First-principles data

Crystal & Case & Theory & Electron affinity χ [eV] \\
\hline
ordered Hf$_{0.5}$Zr$_{0.5}$S$_2$ & 2D slab, +1.5% biaxial strain in its plane & DFT (r2SCAN) & 5.12 \\
Hf2SSe3 & sheet, +6% biaxial strain in its plane & SCAN & 4.88 \\
PbO & 2D slab & DFT (PBEsol) & 2.05 \\
CdI$_2$ & 2D slab & PBEsol+D3 & 3.57 \\